Computed values

| Formula | Symmetry | Method | Volume [Å³/atom] |
|---|---|---|---|
| AlSc2In2N5 | R3m | DFT-PBE | 11.5 |